{"formula": "Ir2Ga2Si", "sg": "Pbcn", "xc": "r2SCAN", "volume [Å³ per atom]": 14.9}
{"formula": "HgSi2O4", "sg": "F-43m", "xc": "r2SCAN", "volume [Å³ per atom]": 15.0}
{"formula": "Ba5Sn4O13", "sg": "P4/mmm", "xc": "r2SCAN", "volume [Å³ per atom]": 14.8}
{"formula": "Al4SiAs2Te", "sg": "I-4", "xc": "r2SCAN", "volume [Å³ per atom]": 24.6}
{"formula": "(NH4)8(ClO4)(IO4)7", "sg": "P-4", "xc": "HSE06+D3", "volume [Å³ per atom]": 11.0}
{"formula": "TlIn3O3(OH)5F", "sg": "Cm", "xc": "HSE06+D3", "volume [Å³ per atom]": 10.1}
{"formula": "Nb6Sb4HTe10", "sg": "Cm", "case": "spin polarisation off", "xc": "r2SCAN+rVV10", "volume [Å³ per atom]": 23.1}
{"formula": "HfRuIrIn", "sg": "P42/mmc", "xc": "r2SCAN", "volume [Å³ per atom]": 16.7}
{"formula": "SrSn3(PO4)4", "sg": "P21", "xc": "PBEsol", "volume [Å³ per atom]": 13.1}
{"formula": "HfTaN3", "sg": "R-3", "xc": "r2SCAN", "volume [Å³ per atom]": 12.0}
{"formula": "(H3O)2(N2O5)(NO3)2", "sg": "C2", "xc": "r2SCAN+rVV10", "volume [Å³ per atom]": 10.6}
{"formula": "Li5V4B10F2", "sg": "R-3m", "xc": "r2SCAN", "volume [Å³ per atom]": 9.3}
{"formula": "Ca4Zr3W4C8", "sg": "C2/m", "xc": "r2SCAN", "volume [Å³ per atom]": 15.7}
{"formula": "Rb2Ti3InBi4", "sg": "R-3m", "xc": "r2SCAN+rVV10", "volume [Å³ per atom]": 30.4}
{"formula": "Ta2NF7", "sg": "C2/m", "xc": "HSE06", "volume [Å³ per atom]": 15.1}
{"formula": "Ag2AuSn", "sg": "Pmmn", "xc": "PBEsol", "volume [Å³ per atom]": 18.2}